LaMgFeH7 [R-3m, rhombohedral], species: H2 / r2SCAN / decomposition energy per H2 released: 0.13 eV per molecule / weight fraction released as H2 in the first step: 0.22 %